First-principles data

Ta13ZnC14 in R-3, rhombohedral / r²SCAN / modulus of elasticity in shear 219 GPa / elastic modulus 536 GPa
Zn4Ge5P6Te in F-43m, cubic / r²SCAN / modulus of elasticity in shear 49 GPa / elastic modulus 120 GPa
D024 HfPd3 in P6_3/mmc, hexagonal / r²SCAN / modulus of elasticity in shear 91 GPa / elastic modulus 235 GPa
CuHgAlTe3 in C2221 / r2SCAN+rVV10 / modulus of elasticity in shear 21 GPa / elastic modulus 55 GPa
Sc2CO in R-3m, rhombohedral / r²SCAN / modulus of elasticity in shear 128 GPa / elastic modulus 308 GPa
NaTi17Ta3C14O10 in P-3m1, trigonal / r²SCAN / modulus of elasticity in shear 69 GPa / elastic modulus 171 GPa
beta-Li3PO4 / r²SCAN / modulus of elasticity in shear 46 GPa / elastic modulus 115 GPa
FeCoP2 in P2_1/m, monoclinic / r²SCAN / modulus of elasticity in shear 143 GPa / elastic modulus 350 GPa
Ta2CSe2 in P-3m1, trigonal / r²SCAN / modulus of elasticity in shear 39 GPa / elastic modulus 95 GPa
Tl2In3Re5O20 in C2/c / r²SCAN / modulus of elasticity in shear 6 GPa / elastic modulus 16 GPa
Ru2Al2Ge in I4/mmm / r²SCAN / modulus of elasticity in shear 72 GPa / elastic modulus 192 GPa
SiO2 in R-3, rhombohedral / r²SCAN / modulus of elasticity in shear 16 GPa / elastic modulus 39 GPa; vs measured: SiO2 (amorphous): Young's modulus 73 GPa (bulk); SiO2 (amorphous, vitreous): shear modulus 31 GPa (298 K)
Hf2GeSiO8 in P-1 / r²SCAN / modulus of elasticity in shear 111 GPa / elastic modulus 290 GPa
Li3Pd in Fm-3m, cubic / r²SCAN / modulus of elasticity in shear 14 GPa / elastic modulus 37 GPa
α-BaAl2Ge2 / r2SCAN+rVV10 / modulus of elasticity in shear 40 GPa / elastic modulus 97 GPa
Sr24MoSi7O7N in P1 / r2SCAN+rVV10 / modulus of elasticity in shear 33 GPa / elastic modulus 82 GPa